Computed values

We ran r2SCAN meta-GGA on a (1 3 1)-oriented surface of CoMnB3 (space group Cmcm) and found that its adsorption energy of intact H2O (r²SCAN) is -0.54 eV.
We ran r2SCAN meta-GGA on a (0001)-oriented surface of Hf3CaN4 (space group P6_3/mmc) and found that its adsorption energy of intact H2O (r²SCAN) is -1.17 eV.
We ran r2SCAN meta-GGA on a (2 1 3)-oriented surface of Ta5GeSi2 (space group I4/mcm) and found that its adsorption energy of intact H2O (r²SCAN) is -1.25 eV.
When the (10-14) surface of InSnTe2 (space group R-3m) is calculated with r2SCAN meta-GGA, the adsorption energy of intact H2O (r²SCAN) is -0.39 eV.
When a (10-14)-oriented surface of rhombohedral lanthanum gallium oxide is calculated with r2SCAN meta-GGA, the adsorption energy of intact H2O (r²SCAN) is -0.75 eV.
When the (114) surface of Pt4Cu3Ge (space group I4/mmm) is calculated with r2SCAN meta-GGA, the adsorption energy of intact H2O (r²SCAN) is -0.45 eV.
When a (3 0 1)-oriented surface of AgCu8 (space group I4/mmm) is calculated with r2SCAN meta-GGA, the adsorption energy of intact H2O (r²SCAN) is -0.35 eV.
We ran r2SCAN meta-GGA on a (0001)-oriented surface of hcp scandium (space group P6_3/mmc) and found that its adsorption energy of intact H2O (r²SCAN) is -0.74 eV.
We ran r2SCAN meta-GGA on a (11-21)-oriented surface of SnCoU (space group P-62m) and found that its adsorption energy of intact H2O (r²SCAN) is -0.77 eV.
When the (13-1) surface of Zr15N16 (space group P-1) is calculated with r2SCAN meta-GGA, the adsorption energy of intact H2O (r²SCAN) is -0.92 eV.
When the (013) surface of Li3Zn2Ga9 (space group Immm) is calculated with r2SCAN meta-GGA, the adsorption energy of intact H2O (r²SCAN) is -0.74 eV.
We ran r2SCAN meta-GGA on the (110) surface of Ta2Nb2Ru (space group I4/mmm) and found that its adsorption energy of intact H2O (r²SCAN) is -0.86 eV.